Computed values

hybrid DFT (HSE06) gives Na2MgSiS4 [I-42m] a softest optical mode frequency at q = 0 (negative if unstable) of 68.96 1/cm.
HISS predicts that Mg₄IrCu [I422] has a softest optical mode frequency at q = 0 (negative if unstable) of 97.84 1/cm.
MACE-MPA-0 (machine-learned potential) gives Ca₂Pd₃Si [R3̄m] a softest optical mode frequency at q = 0 (negative if unstable) of 83.84 1/cm.
PET-OMat-S (machine-learned potential) gives In3BP3Sb [Amm2] a softest optical mode frequency at q = 0 (negative if unstable) of 51.76 1/cm.
DFT (r2SCAN) gives LaAgGa₂ [R3̄m] a softest optical mode frequency at q = 0 (negative if unstable) of 86.04 1/cm.
rVV10 predicts that Sn₂BiNbO₆ [R3] has a softest optical mode frequency at q = 0 (negative if unstable) of 55.03 1/cm.
r²SCAN+D3(BJ)-ATM predicts that LaPO₄ [I4₁/a] has a softest optical mode frequency at q = 0 (negative if unstable) of 98.09 1/cm, an average ε∞ of 3.504, a direction-averaged n(0) of 1.872 and a double refraction (ne − no) of -0.001. Experiment gives LaPO4 (monazite, P21/c) a refractive index of 1.84 (at 589 nm, greatest principal value).
DFT (PBEsol) predicts that ordered In₀.₅Ga₀.₅BN₂ [I4̄2m] has a softest optical mode frequency at q = 0 (negative if unstable) of 204.8 1/cm, an average ε∞ of 6.325, an isotropic average of the lattice thermal conductivity tensor at 300 K of 37.61 W/(m K), a lattice thermal conductivity κ⊥ (normal to c) at 300 K of 37.92 W/(m K), a phonon thermal conductivity along the c-axis at 300 K of 36.97 W/(m K) and an isotropic average of the lattice thermal conductivity tensor at 300 K in the absence of isotopic disorder of 38.31 W/(m K).